SnPtSe₄, 2D sheet / r²SCAN / ionization energy: 5.83 eV
α-cadmium indium selenide, +1% biaxial strain in the (001) plane / HSE06@PBE / theoretical VBM–CBM gap: 1.66 eV; vs lab value: unstrained CdIn2Se4 (pseudocubic, P-42m): band gap = 1.61 eV (300 K, indirect, optical)
MoCrSi₂S₂ (space group P2/m, monoclinic) / LDA (remark: not the ground state; doubtful: it includes the strain energy of another functional's geometry) / heat of formation: -0.19 eV per atom
LiAlO₂ (lithium aluminium oxide) (space group R3m, rhombohedral), at 4.5 GPa / PBE+D4 / theoretical smallest direct gap: 5.649 eV
Fe2PdNi (space group P4/mmm), -1.5% biaxial strain in the (001) plane / EAM (force field) / V/N: 12.4 Å^3/atom
Pt2Pd3Ge2V3 (space group P3m1) / WC / DOS near EF (about ±0.2 eV): 1.251 states/eV per atom / spin polarisation of the electronic states near the Fermi level: 26.08 % / largest local spin magnetic moment μ_spin: 2.087 μ_B
CdZnTe₂ (space group P4̄m2, tetragonal), -1% uniaxial strain along [100] / PBE / E(ε) − E(0): 0.370 meV per atom / applied uniaxial stress (σ > 0 for tension): -0.414 GPa
SnAl2HfO6 (space group P4/mmm), at 6 GPa / PBE / mh* (harmonic average over directions): 0.377 m_0
Ag₄Cu₃FeF₁₂ (space group P1̄, triclinic) / r²SCAN / total magnetic moment per atom: 0.19 μB per atom
θ-TaN (space group P-6m2) / LDA / DOS near EF (about ±0.2 eV): 0.039 states/eV per atom
osarsite (OsAsS) / PBEsol / ⟨dNN⟩ (Os site, 7-fold coordination): 2.463 Å
Al₃As₂Sb (space group P3m1, trigonal), -4.5% biaxial strain in the (11-20) plane / PBE+D3 / E(ε) − E(0): 42.84 meV per atom / mean biaxial stress (tension positive): -6.098 GPa